DFT results

(100)-oriented R-niobium pentoxide surface, 19.3 Å film / DFT-LDA / ionisation energy 6.12 eV [observed: Nb2O5 (phase not stated): ionisation energy = 7.79 eV]
ordered W₀.₅Mo₀.₅S₂ (Cmmm, orthorhombic) / revTPSS (remark: doubtful: it includes the strain energy of another functional's geometry) / heat of formation -0.38 eV atom⁻¹
Au3In (Pmmn), (100) surface, 7.0 Å film / DFT-LDA / surface formation energy 0.97 J/m²
(100)-oriented FeB-type titanium monosilicide surface, 9.7 Å film / DFT (PBE) (remark: doubtful: it includes the strain energy of another functional's geometry) / surface formation energy 2.49 J/m²
AlBi₃Ga₂ (P3m1, trigonal), neutral Vac_Al defect, 24-atom cell / DFT (PBE) / mean radial displacement of the defect's first coordination shell (positive outward) -0.345 Å / maximum displacement of a host atom from its unrelaxed position 0.428 Å
ordered Cd₀.₅Zn₀.₅O (P4̄m2, tetragonal), neutral Cuᵢ defect, 32-atom cell, from the pure elements / revPBE+D3(BJ) (remark: doubtful: it includes the strain energy of another functional's geometry) / ΔEf 1.87 eV
V2MnCoSb2 (R3m), (11-20) surface, 8.3 Å film / HSE06 hybrid DFT (remark: doubtful) / E_vac − E_CBM 4.03 eV
Ge₇Si₅Sn₂ (Imm2, orthorhombic), neutral Si_Sn defect, 28-atom cell, from the pure elements / PET-MAD-S 1.6 (machine-learned potential) / ΔEf -0.13 eV
CGe₃Si₄ (R3m, rhombohedral) / revTPSS / density of states within about 0.4 eV of the Fermi energy 0.076 states/eV per atom
ordered Si₀.₅Ge₀.₄Sn₀.₁ (Imm2, orthorhombic), Sb_Ge defect (next to 4 Ge), 1 in 20 / GFN1-xTB (tight binding) / theoretical occupied-unoccupied gap 0.000 eV
(110)-oriented Cl₃CsLi₂ surface (Cmcm, orthorhombic), 14.6 Å film / DFT (PBEsol) / E_vac − E_CBM 1.61 eV
Al₂In₃N₆Sc (Cm, monoclinic) / r2SCAN meta-GGA / mean atomic volume 13.6 Å³ per atom